Computed values

PBEsol ΔSCF on r²SCAN+rVV10 geometries gives a Cl atom (bonded to Si of the surface) of reacted BCl3 (split into BCl2 (on Si) and Cl (on Si)) on bare Si(100) p(2×2) surface with tilted dimers (coverage 0.85 per nm²) (remark: not checked against measurements; other products may be lower) a core-level Cl 2p3/2 binding-energy shift (relative to Cl bonded to B in gaseous BCl3) of -2.91 eV.
RPBE ΔSCF on r²SCAN+rVV10 geometries predicts that a Cl atom (in Cl3W; bonded to W) of reacted WCl5 (split into Cl3W (on Ru) and 2 × Cl (on Ru)) on bare (0001)-oriented ruthenium surface (coverage 0.99 per nm²) (remark: not checked against measurements; other products may be lower) has a core-level Cl 2p3/2 binding-energy shift (relative to Cl bonded to H in gaseous HCl, after adding the adsorbate-free surface's work function) of -4.64 eV.
HSE06 ΔSCF on r²SCAN+rVV10 geometries predicts that a Cl atom (bonded to Si of the surface) of reacted Cl2 (split into CH3Cl (with CH3 from the slab, with no bond to the surface) and Cl (on Si)) on (101) surface of α-cristobalite SiO2 with Si-CH3 groups at a coverage of 4.9 nm⁻² (coverage 0.61 per nm²) (remark: not checked against measurements; other products may be lower) has a core-level Cl 2p3/2 binding-energy shift (relative to Cl bonded to Cl in gaseous Cl2) of -3.00 eV.
PBEsol ΔSCF on r²SCAN+rVV10 geometries gives a Cl atom (bonded to 3 Mo of the surface) of reacted AlCl3 (split into AlCl2 (on O) and Cl (on Mo)) on Mo(110), with half a layer of O in threefold hollows (2×1) (coverage 0.89 per nm²) (remark: not checked against measurements; other products may be lower) a core-level Cl 2p3/2 binding-energy shift (relative to Cl bonded to Al in gaseous AlCl3, after adding the adsorbate-free surface's work function) of -2.19 eV.